Computed values

Crystal	System	Method	Remark	Result
neutral Mn atom interacting with a neutral Se atom in vacuum	unrestricted formalism, lowest electronic state obtained	scalar-relativistic MP2	unlike r2SCAN's	net number of unpaired spins at a separation of 1.2 Å 1; net number of unpaired spins at a separation of 1.3 Å 1; net number of unpaired spins at a separation of 1.4 Å 1
neutral Be atom interacting with a neutral Hg atom in vacuum	unrestricted formalism, lowest electronic state obtained	scalar-relativistic Hartree-Fock	unlike r2SCAN's	net number of unpaired spins at a separation of 1.6 Å 2
neutral Ca atom interacting with a neutral Lu atom in vacuum	unrestricted formalism, lowest electronic state obtained	scalar-relativistic LDA	unlike r2SCAN's	net number of unpaired spins at a separation of 0.4 Å 1; net number of unpaired spins at a separation of 0.6 Å 1; net number of unpaired spins at a separation of 0.7 Å 1; net number of unpaired spins at a separation of 2.8 Å 3
neutral Cr atom interacting with a neutral Y atom in vacuum	unrestricted formalism, lowest electronic state obtained	scalar-relativistic PBE0	unlike r2SCAN's	net number of unpaired spins at a separation of 0.3 Å 1; net number of unpaired spins at a separation of 1.5 Å 3
neutral Nb atom interacting with a neutral Tl atom in vacuum	unrestricted formalism, lowest electronic state obtained	scalar-relativistic MP2	unlike r2SCAN's	net number of unpaired spins at a separation of 1 Å 0.00
neutral Se atom interacting with a neutral Sb atom in vacuum	unrestricted formalism, lowest electronic state obtained	scalar-relativistic r2SCAN	-	net number of unpaired spins at a separation of 0.8 Å 1; net number of unpaired spins at a separation of 0.9 Å 1; net number of unpaired spins at a separation of 1 Å 1; net number of unpaired spins at a separation of 1.1 Å 1; net number of unpaired spins at a separation of 1.2 Å 1; net number of unpaired spins at a separation of 1.3 Å 1
pair of neutral Mg atoms in vacuum	unrestricted formalism, lowest electronic state obtained	scalar-relativistic r2SCAN	-	net number of unpaired spins at a separation of 0.35 Å 0.00; net number of unpaired spins at a separation of 0.4 Å 0.00; net number of unpaired spins at a separation of 0.45 Å 0.00; net number of unpaired spins at a separation of 0.5 Å 0.00; net number of unpaired spins at a separation of 0.6 Å 2; net number of unpaired spins at a separation of 0.7 Å 2
an isolated pair of neutral Nb and Rh atoms	lowest electronic state found, spin-unrestricted	scalar-relativistic r2SCAN	spin-contaminated, so the true ground state's may differ	net number of unpaired spins at a separation of 0.45 Å 0.00; net number of unpaired spins at a separation of 0.7 Å 2; net number of unpaired spins at a separation of 1.6 Å 2; net number of unpaired spins at a separation of 1.8 Å 2; net number of unpaired spins at a separation of 2 Å 2